First-principles data

## ruthenium vanadium germanide (Ru₂VGe) (Fm3̄m), (110) facet
r2SCAN+rVV10 results
surface energy: 2.27 J/m²

## LiSr₄B₃N₆ (Im3̄m), (321) facet
r2SCAN meta-GGA results
remark: may be polar
surface energy: 1.14 J/m²

## BaPd3Sn2 (P6mm), (30-31) surface
r2SCAN meta-GGA results
surface energy: 0.76 J/m²

## lanthanum molybdenum oxide (La₂MoO₆) (I4̄2m), (103) facet
r2SCAN meta-GGA results
surface energy: 0.60 J/m²

## Ca-Ni-Al compound CaNi₃Al₂ (P6/mmm), (213̄1) facet, without spin polarization
r2SCAN+rVV10 results
surface energy: 1.90 J/m²

## CsCl-type SrTe, (211) facet
r2SCAN+rVV10 results
surface energy: 0.49 J/m²

## Fe-Al compound Fe₈Al (I4/mmm), (411) facet
r2SCAN meta-GGA results
surface energy: 2.48 J/m²

## zirconium zinc arsenide (Zr₂ZnAs) (P2₁/m), (012) facet
r2SCAN meta-GGA results
surface energy: 1.50 J/m²